Crystal	Space group	Method	Result
tetragonal YRhC	P42/mmc, tetragonal	PBEsol+SOC	density of states within about 0.2 eV of the Fermi level 0.499 states/eV per atom
tetragonal Co2FeAl4	I4mm, tetragonal	PBEsol	density of states within about 0.2 eV of the Fermi level 0.514 states/eV per atom; spin polarisation near the Fermi level -13.42 %; shear modulus (Hill average) 46.65 GPa; Young's modulus (Hill average) 124.5 GPa; largest spin moment on one atom 1.996 μB; Poisson's ratio (Hill average) 0.335